Simulation summary

[rev-vdW-DF2] H6Cd2SeSBr6 (space group P1, triclinic): energy of mixing from H3CdSBr3 and H3CdSeBr3 in the P1 structure = 0.083 meV/atom